First-principles data

r2SCAN+U run on trigonal Mn2ZnO6 in P-31m (remark: without LO-TO splitting) finished: highest zone-center phonon = 657 cm⁻¹